Calculated properties

Q: What does r2SCAN meta-GGA give for Si migration by the interstitial mechanism in rhombohedral LaAlO3 (space group R-3c) (path: the lowest for long-range travel, charge 0) (remark: rough, as the host's stress is far from linear; depends on the cell's size; a rival form or path lies close; it may have changed its form; not checked against measurements)?
A: The migration barrier at +2% biaxial strain in the (001) plane is 0.700 eV and the migration barrier at +1% strain under uniaxial stress along [100] in the most favourable orientation is 1.330 eV.